Calculated properties

HfNi2Si2 in I4/mmm, No. 139 by RPBE (remark: not checked against measurements) -> λ 0.297, λ_tr along the a axis 0.319, transport EPC constant λ_tr (c axis) 0.334, ω_ln (log-averaged phonon frequency) 17.8 meV
Rh2Si in Pnma, No. 62 by PBEsol (remark: not checked against measurements) -> λ 0.433, λ_tr along the a axis 0.431, b-axis transport EPC constant 0.435, transport EPC constant λ_tr (c axis) 0.428, ω_ln (log-averaged phonon frequency) 18.2 meV
Li2PdIn in F-43m, No. 216 by r2SCAN (remark: not checked against measurements) -> λ 0.395, transport electron-phonon coupling constant λ_tr 0.403, ω_ln (log-averaged phonon frequency) 11.7 meV
Li2RhGa in F-43m by r2SCAN+SOC (remark: not checked against measurements) -> λ 0.316, transport electron-phonon coupling constant λ_tr 0.336, ω_ln (log-averaged phonon frequency) 16.7 meV
OsAl in Pm-3m by RPBE (remark: not checked against measurements) -> λ 0.449, transport electron-phonon coupling constant λ_tr 0.436, ω_ln (log-averaged phonon frequency) 13.8 meV
Heusler Cu2TiAl by PBEsol (remark: not checked against measurements) -> λ 0.282, transport electron-phonon coupling constant λ_tr 0.331, ω_ln (log-averaged phonon frequency) 16.3 meV
TiCr2 in Fd-3m, No. 227 by r2SCAN (remark: not checked against measurements) -> λ 0.237, transport electron-phonon coupling constant λ_tr 0.238, ω_ln (log-averaged phonon frequency) 28.0 meV
scandium monogermanide in Cmcm, No. 63 by PBEsol (remark: not checked against measurements) -> λ 0.244, λ_tr along the a axis 0.260, b-axis transport EPC constant 0.247, transport EPC constant λ_tr (c axis) 0.285, ω_ln (log-averaged phonon frequency) 20.1 meV
A15 Mo3Ge in Pm-3n by PBEsol (remark: not checked against measurements) -> λ 0.461, transport electron-phonon coupling constant λ_tr 0.443, ω_ln (log-averaged phonon frequency) 22.7 meV; vs measured: electron–phonon coupling constant = 0.46 (A15, by McMillan's formula, disordered sample, residual resistivity about 45 uohm cm, mu*=0.1)
Mg in Im-3m by r2SCAN (remark: not checked against measurements; the phonons aren't converged; the lattice has imaginary phonons at 295 K in one or more functionals) -> λ 0.379, transport electron-phonon coupling constant λ_tr 0.393, ω_ln (log-averaged phonon frequency) 10.2 meV; vs measured: Mg (P63/mmc): electron–phonon coupling constant = 0.35 (recommended thermodynamic lambda)
CrB-type calcium monosilicide by PBEsol (remark: not checked against measurements) -> λ 0.253, λ_tr along the a axis 0.293, b-axis transport EPC constant 0.240, transport EPC constant λ_tr (c axis) 0.259, ω_ln (log-averaged phonon frequency) 23.6 meV
CaAg in Cmcm, No. 63 by r2SCAN (remark: not checked against measurements) -> λ 0.286, λ_tr along the a axis 0.275, b-axis transport EPC constant 0.271, transport EPC constant λ_tr (c axis) 0.255, ω_ln (log-averaged phonon frequency) 9.06 meV